DFT results

crystal  case  functional  length of the breaking Ir-C bond in the transition state [Å]  ν$_{imag}$ of the transition state (magnitude, slab frozen) [cm^-1]  net QTAIM charge on the adsorbate in the transition state [e]  ΔZPE‡ (forward) [eV]
reaction Ir(MeCp)(chd)* → Ir(MeCp)* + chd* on Ir(211) precovered with 5.5 H per nm²  1.82 nm² cell, chd: 1,3-cyclohexadiene  rev-vdW-DF2  2.80  69  -0.07  -0.04